Calculated properties

Task: estimate the PBEsol result for CaCd2Ga2N4 in Cm (constrained to the CaMg2Ga2N4 lattice).
Answer: lowest optical phonon at the zone centre (negative if imaginary) 67.57 cm⁻¹

Task: estimate the PET-MAD-S 1.6 (machine-learned potential) result for BCu6Mg2 in Fm-3m.
Answer: volume 12.5 Å³ per atom

Task: estimate the LDA result for MgCd3SeTe2S in Pm (remark: doubtful: the gap is so narrow that the bands may be inverted).
Answer: mean electron mass 0.07 electron masses

Task: estimate the PET-MAD-S 1.6 (machine-learned potential) result for Cl6IrLiRb2 in I4/m (remark: doubtful; without LO-TO splitting).
Answer: top optical phonon 340 cm⁻¹

Task: estimate the AM05 result for MoNbW4 in C2/m.
Answer: density of states within about 0.2 eV of the Fermi level 0.403 states/eV per atom

Task: estimate the r2SCAN result for GaPd2Sc in P63/mmc.
Answer: energy of formation -0.88 eV per atom

Q: What does r2SCAN give for TiRu3Al2 in Cmmm?
A: The volume is 13.6 Å³ per atom.

Q: What does PET-OMAD-S (machine-learned potential) give for GaInTe in P3m1?
A: The bulk modulus is 34 GPa.